First-principles data

- Co₇H (R-3m), (0001) surface, another cut: r²SCAN surface energy 1.20 J/m2
- Bi₂CaSiO₆ (P2₁): r²SCAN density 6.88 g/cm³, energy above competing phases 18 meV/atom, cohesive energy 5.11 eV/atom
- GdS₂ (P2₁/c): r²SCAN shear modulus 46 GPa, Young's modulus 117 GPa
- MnGeO₆Te (P3): r2SCAN+U+rVV10 largest atomic moment 2.52 μB, magnetisation 0.00 T, lead of parallel spins over the best other order -9 meV per magnetic atom
- Th2OsTe (P63/mmc): r2SCAN+rVV10 density 11.21 g/cm³, energy above competing phases -48 meV/atom, cohesive energy 6.89 eV/atom, states at Fermi level 0.29 per eV per atom
- Bi2AlO5 (Pmc21): r2SCAN+rVV10 formation energy -1.86 eV/atom
- Hf₄S₅ (Cm), no spin: r2SCAN+rVV10 volume 18.4 Å³/atom
- MoGd₂O₅ (P2₁/c): r²SCAN formation energy -3.04 eV/atom
- AlBeMn₄B₄ (Pmmm), double counting: fixed, bands: pbesol, kelvin: 600: PBEsol+DMFT at 600 K with a fixed double counting magnetic ions' share of the states at the poorer edge of the gap by DMFT, taken as 0 if there is no gap or a wide band sets it 0.00 %
- TiCa₂ (P2/c): optB86b-vdW (remark: the magnetic order is undecided) largest atomic moment 1.46 μB, magnetisation 0.00 T, size of the spin polarisation at Fermi level 0.00 %, lead of parallel spins over the best other order -2 meV per magnetic atom
- Al2IrO6 (C2): r²SCAN density 6.69 g/cm³, cohesive energy 5.55 eV/atom
- CuBaTeF (P4/nmm): r²SCAN net magnetic moment 0.00 μB/atom
- orthorhombic MnP (Pnma): r²SCAN net magnetic moment 0.00 μB/atom; vs experimental value: saturation moment per atom 0.6 μB (B31, 2S per Mn from saturation magnetization)
- rhombohedral Bi2Te3 (R-3m): r2SCAN+rVV10 density 7.59 g/cm³, cohesive energy 2.79 eV/atom; vs experimental value: density 7.86 g/cm³ (tetradymite structure, from X-ray cell), cohesive energy 2.34 eV per atom (heats of formation)
- GaSr₃O₂ (Cmcm): r²SCAN net magnetic moment 0.00 μB/atom
- calcite-type YbBO₃: r²SCAN (remark: not an altermagnet, but too close in energy to one to be ranked) spin polarisation of a current along its best direction 0.00 %, largest altermagnetic splitting 0.00 eV, mean altermagnetic splitting 0.000 eV
- NiTi₅N (P4/nmm): r²SCAN (remark: the magnetic order is undecided) net magnetic moment 0.00 μB/atom
- LaKSi (P-1): r²SCAN volume 41.4 Å³/atom
- CaSrCl₄F₁₆ (P422): r2SCAN+rVV10 formation energy -1.66 eV/atom
- Ni3Pd4Cu (P4mm): PBEsol+DMFT at 600 K with a fixed double counting magnetic ions' share of the states at the poorer edge of the gap by DMFT, taken as 0 if there is no gap or a wide band sets it 0.00 %
- GaSiAsO5 (R3): r2SCAN+rVV10 formation energy -2.17 eV/atom
- Ag₃Mg₃Sc₄ (P4/mmm): r²SCAN volume 21.0 Å³/atom
- NiFeHTeO6 (Pc): r2SCAN+U bulk modulus 148 GPa
- SrIrO4 (Pbcn): r²SCAN largest atomic moment 0.93 μB, magnetisation 0.00 T, lead of parallel spins over the best other order -145 meV per magnetic atom
- Be₃Ni₄Co₄Mn₂Ba₂Si₃As₄ (I4/mmm): r²SCAN density 6.53 g/cm³, energy above competing phases 35 meV/atom, cohesive energy 4.50 eV/atom, states at Fermi level 0.37 per eV per atom
- RuY₂O₇ (Cmcm): r2SCAN+rVV10 formation energy -2.23 eV/atom
- Cu₂FeHf (P1): r²SCAN formation energy -0.17 eV/atom
- Hf₃AlN₅ (P6₃/mmc): r²SCAN density 10.02 g/cm³, energy above competing phases 225 meV/atom, cohesive energy 6.78 eV/atom, states at Fermi level 0.03 per eV per atom
- Zn₂PtRh (P4/mmm): r²SCAN net magnetic moment 0.00 μB/atom
- PbFe₅Y₁₂ (Immm): r²SCAN formation energy -0.05 eV/atom
- MgSiO₅C (C2): r2SCAN+rVV10 volume 10.9 Å³/atom
- AlSeF₇ (P3): r²SCAN shear modulus 17 GPa, Young's modulus 34 GPa